First-principles data

With r²SCAN+rVV10, we obtain for rutile TiO2 ((101) film strained 50% of the way to the lattice of MoO2, space group P1) (remark: not checked against measurements; its symmetry isn't settled) an average distance from Ti to its bonded neighbors of 1.959 Å, a shortest Ti bond length of 1.886 Å, an effective coordination number (ECoN) of Ti of 5.8, a largest Ti displacement magnitude u_max from ideal positions of 0.11 Å and a largest O displacement magnitude u_max from ideal positions of 0.04 Å.
Calculations on Ga-doped anatase TiO2 with 1 Ga on the Ti sublattice and 1 Li at interstitial sites per 8 f.u. (energetically preferred among sampled configurations, mechanically free, P222 structure) with r²SCAN+rVV10 (remark: not checked against measurements) yield an average distance from Ti to its bonded neighbors of 1.950 Å, an effective coordination number (ECoN) of Ti of 6, an average distance from Ga to its bonded neighbors of 1.968 Å, an effective coordination number (ECoN) of Ga of 6, an average distance from Li to its bonded neighbors of 1.888 Å and an effective coordination number (ECoN) of Li of 4.
Calculations on the anatase polymorph of TiO2 with substitution of 1 Ti by Al and 1 O by F in every 8 formula units (lowest-energy config. found, stress = 0, SG Cm) with r²SCAN+rVV10 (remark: not checked against measurements) yield an average distance from Ti to its bonded neighbors of 1.938 Å, an effective coordination number (ECoN) of Ti of 5.8, an average distance from Al to its bonded neighbors of 1.883 Å and an effective coordination number (ECoN) of Al of 6.
With r²SCAN+rVV10, we obtain for a rutile TiO2 supercell (8 formula units) containing 1 oxygen vacancy and 2 Sc substituting for Ti (most energetically favorable configuration examined, (101) film epitaxially constrained to the SnO2 lattice, symmetry P1) (remark: not checked against measurements) an average distance from Ti to its bonded neighbors of 1.923 Å, a shortest Ti bond length of 1.749 Å, an effective coordination number (ECoN) of Ti of 5.1, a largest Ti displacement magnitude u_max from ideal positions of 0.43 Å, an average distance from Sc to its bonded neighbors of 2.120 Å and a shortest Sc bond length of 2.063 Å.